DFT results

| Compound | Space group | Functional | Result |
|---|---|---|---|
| Ba3SrBr8 | I4/mmm | r²SCAN+rVV10 | quadrupole coupling size (Br) 14.2 MHz; highest NQR line (Br) 7.14 MHz |
| monoclinic NaCo(SO4)2 | C2/m, No. 12 | r²SCAN+U | quadrupole coupling size (Co) 196 MHz; highest NQR line (Co) 41.9 MHz; field gradient Vzz (S) -2.96 ×10²¹ V/m²; field gradient's asymmetry (S) 0.27; quadrupole coupling size (S) 4.96 MHz; highest NQR line (S) 2.51 MHz |
| trigonal KAlSiO4 | P31c, No. 159 | r²SCAN | quadrupole coupling size (Al) 1.44 MHz; highest NQR line (Al) 0.433 MHz; field gradient Vzz (Si) 0.40 ×10²¹ V/m²; field gradient's asymmetry (Si) 0.00 |
| Cu2PdSiTe4 | I-42m | r²SCAN+rVV10 | quadrupole coupling size (Pd) 37.0 MHz; highest NQR line (Pd) 11.1 MHz; field gradient Vzz (Si) -0.13 ×10²¹ V/m²; field gradient's asymmetry (Si) 0.00; field gradient Vzz (Te) 32.9 ×10²¹ V/m²; field gradient's asymmetry (Te) 0.35 |
| tetragonal LaPdCuSb2 | P4/nmm, No. 129 | r²SCAN | quadrupole coupling size (Cu) 6.38 MHz; highest NQR line (Cu) 3.19 MHz |
| hexagonal HfCu2Zn3 | P6_3/mmc, No. 194 | r²SCAN | quadrupole coupling size (Cu) 2.59 MHz; highest NQR line (Cu) 1.30 MHz |
| tetragonal CeOI | P4/nmm, No. 129 | r²SCAN+rVV10 | quadrupole coupling size (I) 69.1 MHz; highest NQR line (I) 19.8 MHz |
| tetragonal La2MgSn2 | P4/mbm, No. 127 | r²SCAN | quadrupole coupling size (Mg) 0.200 MHz; highest NQR line (Mg) 0.060 MHz; field gradient Vzz (Sn) -15.8 ×10²¹ V/m²; field gradient's asymmetry (Sn) 0.90 |
| monoclinic SrLa2Co3O9 | C2/c, No. 15 | r²SCAN+U | quadrupole coupling size (La) 25.2 MHz; highest NQR line (La) 5.32 MHz |
| Mn2NiRh5 | Pbam | r²SCAN | quadrupole coupling size (Ni) 4.01 MHz; highest NQR line (Ni) 2.17 MHz |
| tetragonal CaFeNiGe2 | I-4m2, No. 119 | r²SCAN | quadrupole coupling size (Ge) 35.1 MHz; highest NQR line (Ge) 5.69 MHz |
| tetragonal SrMg4Rh2 | P4_2/mnm, No. 136 | r²SCAN | quadrupole coupling size (Mg) 7.47 MHz; highest NQR line (Mg) 2.17 MHz; field gradient Vzz (Rh) -3.33 ×10²¹ V/m²; field gradient's asymmetry (Rh) 0.20 |
| CaPtZn2 | Pnma | r²SCAN | quadrupole coupling size (Zn) 28.0 MHz; highest NQR line (Zn) 7.97 MHz |
| trigonal SrInGaF6 | P312, No. 149 | r²SCAN | quadrupole coupling size (In) 7.74 MHz; highest NQR line (In) 1.29 MHz; field gradient Vzz (Ga) 0.79 ×10²¹ V/m²; field gradient's asymmetry (Ga) 0.00; quadrupole coupling size (Ga) 3.28 MHz; highest NQR line (Ga) 1.64 MHz |
| orthorhombic Li2AlH5 | Cmcm, No. 63 | r²SCAN | quadrupole coupling size (Al) 8.29 MHz; highest NQR line (Al) 2.43 MHz |
| orthorhombic TiRuAs | Pnma, No. 62 | r²SCAN | quadrupole coupling size (Ru) 34.9 MHz; highest NQR line (Ru) 10.4 MHz; field gradient Vzz (As) 2.27 ×10²¹ V/m²; field gradient's asymmetry (As) 0.47; quadrupole coupling size (As) 17.0 MHz; highest NQR line (As) 8.83 MHz |
| Hf2RuPdSb2 | I-42d | r²SCAN | quadrupole coupling size (Ru) 4.83 MHz; highest NQR line (Ru) 1.45 MHz; field gradient Vzz (Sb) -6.19 ×10²¹ V/m²; field gradient's asymmetry (Sb) 0.83; quadrupole coupling size (Sb) 81.3 MHz; highest NQR line (Sb) 22.1 MHz |
| orthorhombic KLiThTe3 | Cmcm, No. 63 | r²SCAN+rVV10 | quadrupole coupling size (Li) 0.031 MHz; highest NQR line (Li) 0.016 MHz; field gradient Vzz (Th) 8.23 ×10²¹ V/m²; field gradient's asymmetry (Th) 0.93; quadrupole coupling size (Th) 619 MHz; highest NQR line (Th) 165 MHz |
| orthorhombic WRh2Zn2 | Cmmm, No. 65 | r²SCAN | quadrupole coupling size (Zn) 4.85 MHz; highest NQR line (Zn) 1.46 MHz |
| orthorhombic InOF | Pmmn, No. 59 | r²SCAN+rVV10 | quadrupole coupling size (O) 2.18 MHz; highest NQR line (O) 0.647 MHz; field gradient Vzz (F) 7.08 ×10²¹ V/m²; field gradient's asymmetry (F) 0.80 |
| trigonal RbLaCdCl6 | P-31c, No. 163 | r²SCAN+rVV10 | quadrupole coupling size (La) 13.9 MHz; highest NQR line (La) 2.98 MHz; field gradient Vzz (Cd) -0.65 ×10²¹ V/m²; field gradient's asymmetry (Cd) 0.00; field gradient Vzz (Cl) 5.11 ×10²¹ V/m²; field gradient's asymmetry (Cl) 0.76 |
| rhombohedral BaCu3S3 | R-3, No. 148 | r²SCAN | quadrupole coupling size (Cu) 7.35 MHz; highest NQR line (Cu) 3.70 MHz; field gradient Vzz (S) -2.44 ×10²¹ V/m²; field gradient's asymmetry (S) 0.43; quadrupole coupling size (S) 4.10 MHz; highest NQR line (S) 2.11 MHz |
| trigonal BaAlOsO6 | P312, No. 149 | r²SCAN | quadrupole coupling size (Al) 0.951 MHz; highest NQR line (Al) 0.284 MHz; field gradient Vzz (O) 6.90 ×10²¹ V/m²; field gradient's asymmetry (O) 0.80; quadrupole coupling size (O) 4.27 MHz; highest NQR line (O) 1.17 MHz |
| orthorhombic C5H6OS | P2_12_12_1, No. 19 | r²SCAN+rVV10 | quadrupole coupling size (S) 27.6 MHz; highest NQR line (S) 14.4 MHz |